Calculated properties

Interstitial fluorine in molybdenum monocarbide (MoC) [P-6m2] (p(F2) = 1 bar, compound formation neglected) was studied in r²SCAN (remark: not checked against measurements), where its log10 of the equilibrium concentration of dissolved F in atoms per host atom at 100 °C equals -32.6, its log10 of the equilibrium concentration of dissolved F in atoms per host atom at 400 °C equals -20.0 and its log10 of the equilibrium concentration of dissolved F in atoms per host atom at 800 °C equals -14.1. Interstitial fluorine in Ni2Al3 [P-3m1] (p(F2) = 1 bar, compound formation neglected) was studied in PBEsol on rescaled r²SCAN geometries (remark: not checked against measurements; beyond the dilute limit, so only a formal value), where its log10 of the equilibrium concentration of dissolved F in atoms per host atom at 100 °C equals 28.0, its log10 of the equilibrium concentration of dissolved F in atoms per host atom at 400 °C equals 13.8 and its log10 of the equilibrium concentration of dissolved F in atoms per host atom at 800 °C equals 7.3.